Compound, Space group, System, Functional, Remark, Result
silver iodide (AgI), "I4/mmm, No. 139", "Se incorporated on the I sublattice, -0.8% biaxial strain in the (001) plane, 1/16 doping", PBEsol, -, lattice constant a 4.198 Å; lattice constant c 5.960 Å; mean distance from the doped site to its 6 nearest neighbours 2.729 Å; change in volume per atom -1.124 %
AuZn, R-3m, -, r²SCAN+D4, -, density of states within about 0.4 eV of the Fermi level 0.221 states/eV per atom
ordered Hf₀.₅Zr₀.₅O₂, "Cmmm, No. 65", -, LDA, doubtful: it includes the strain energy of another functional's geometry, formation energy -3.82 eV/atom
Y2ScInN4, C2/m, "(010) surface, 6.7 Å film", HSE03, -, computed band gap 1.60 eV